First-principles data

GGA-PBE predicts that a neutral Ga monovacancy (V$_{Ga}$) (site 4 of 4) in AlGa$_{2}$N$_{3}$ (Cm) (24-atom cell, chemical potentials of the pure elements) (remark: doubtful: it includes the strain energy of another functional's geometry) has a formation energy of 7.16 eV. GGA-PBE gives a neutral Sb monovacancy (V$_{Sb}$) (site 4 of 4) in ordered Ta$_{0.25}$Nb$_{0.75}$Sb (Pmm2) (32-atom cell, chemical potentials of the pure elements) (remark: doubtful) a formation energy of 3.77 eV. r2SCAN+D3(BJ) gives a neutral Si monovacancy (V$_{Si}$) (4-fold site) in AuSrSi$_{3}$ (I4mm) ((001) biaxial strain ε = +0.75% (indexed on the ordered crystal's axes), 25 atoms per cell, elemental reference states) a formation energy of 0.51 eV. r²SCAN predicts that a neutral La vacancy in LaPd2Ga3 (P6/mmm) (36-atom cell, from the pure elements) (remark: doubtful: it includes the strain energy of another functional's geometry) has a formation energy of 4.28 eV. PET-OMat-S (machine-learned potential) predicts that a neutral C-on-N antisite (C$_{N}$) in ZrHfCN (R3m) (28-atom cell, chemical potentials of the pure elements) has a formation energy of 1.70 eV. GGA-PBEsol predicts that neutral interstitial O (O$_{i}$) in MoN (P6$_{3}$/mmc) (in-plane strain: -0.8% biaxial, plane: (0001), cell size: 32 atoms, μ_Mo at the Mo-rich limit) has a formation energy of 3.08 eV. PET-MAD-S 1.6 (machine-learned potential) predicts that a neutral Cu monovacancy (V$_{Cu}$) in Cu$_{4}$KS$_{3}$ (P4/mmm) (32-atom cell, chemical potentials of the pure elements) has a formation energy of 0.39 eV. PET-OMat-S (machine-learned potential) gives a neutral Zr monovacancy (V$_{Zr}$) (next to 12 Zr) in ordered Hf$_{0.25}$Zr$_{0.75}$ (P$\bar{6}$m2) (Zr-rich limit, 36-atom supercell) a formation energy of 2.24 eV. GGA-PBE gives a neutral Bi monovacancy (V$_{Bi}$) in maldonite (BiAu$_{2}$) (Au-rich limit, 24-atom supercell) (remark: doubtful) a formation energy of 1.42 eV. SCAN predicts that a neutral Al monovacancy (V$_{Al}$) in Heusler Ru$_{2}$AlTi (32-atom cell, chemical potentials of the pure elements) (remark: doubtful: it includes the strain energy of another functional's geometry) has a formation energy of 5.55 eV. PET-OMat-S (machine-learned potential) predicts that a neutral Nb monovacancy (V$_{Nb}$) in C15 Cr$_{2}$Nb (Nb-rich limit, 24-atom supercell) has a formation energy of 4.10 eV. optB88-vdW gives neutral interstitial H (H$_{i}$) in FeI$_{2}$ (P$\bar{3}$m1) (I-rich limit, 24-atom supercell) (remark: doubtful: it includes the strain energy of another functional's geometry) a formation energy of 0.98 eV. r2SCAN+D3(BJ) gives a neutral Hf vacancy in HfTiSe4 (P-3m1) (24-atom cell, from the pure elements) a formation energy of 7.80 eV. revPBE gives a neutral C monovacancy (V$_{C}$) in ordered Hf$_{0.5}$Zr$_{0.5}$C (R$\bar{3}$m) (28-atom cell, chemical potentials of the pure elements) (remark: doubtful: it includes the strain energy of another functional's geometry) a formation energy of 1.26 eV. GGA-PBEsol predicts that a neutral S-on-Te antisite in a sheet of HfSTe (under +2% of biaxial strain in its plane, 36-atom cell, from the pure elements) (remark: doubtful: it includes the strain energy of another functional's geometry) has a formation energy of -1.20 eV. LDA gives a neutral Sn monovacancy (V$_{Sn}$) in hexagonal SnTi$_{3}$ (Sn-rich limit, 24-atom supercell) (remark: doubtful: it includes the strain energy of another functional's geometry) a formation energy of 4.26 eV.